compound; case; theory; result
gaseous SnFCl3⁺; doublet, cation of: trichlorofluorotin; ωB97X-D3(BJ); "interatomic distance d(Sn-F) 1.858 Å; length of the shortest bond between central Sn and ligand Cl 2.214 Å; longest center-to-ligand Sn–Cl distance 2.346 Å; smallest Cl–Sn–Cl bond angle 70 degrees; maximum bond angle θ(Cl-Sn-Cl) 119 degrees; smallest chlorine–tin–fluorine angle 110 degrees"
gaseous SnF3I⁺; doublet, cation of: trifluoroiodotin; ωB97X-D3(BJ); "distance between the central Sn atom and a coordinating F atom 1.864 Å; interatomic distance d(Sn-I) 2.758 Å; smallest F–Sn–F bond angle 114 degrees; maximum bond angle θ(F-Sn-F) 117 degrees; smallest fluorine–tin–iodine angle 98 degrees; widest angle at tin between Sn–F and Sn–I bonds 105 degrees"
gaseous SnF3(NH2)⁺; doublet, cation of: amidotrifluorotin; ωB97X-D3(BJ); "distance between the central Sn atom and a coordinating F atom 1.858 Å; interatomic distance d(Sn-N) 2.165 Å; smallest F–Sn–F bond angle 116 degrees; maximum bond angle θ(F-Sn-F) 118 degrees; smallest fluorine–tin–nitrogen angle 100 degrees; widest angle at tin between Sn–F and Sn–N bonds 101 degrees"
gaseous SnF4(CO); -; PBE0-D3(BJ); "Sn-F bond distance, center to ligand 1.889 Å; Sn-C bond distance, center to ligand 2.624 Å; IAO atomic charge at the Sn center 2.15 e; q(Sn) of the central atom from Bader analysis 2.72 e"
gaseous SnF(OH)2; name: fluorodihydroxotin; ωB97X-D3(BJ); "interatomic distance d(Sn-F) 1.937 Å; distance between the central Sn atom and a coordinating O atom 1.957 Å; F–Sn–O valence angle 106 degrees; O–Sn–O angle 104 degrees"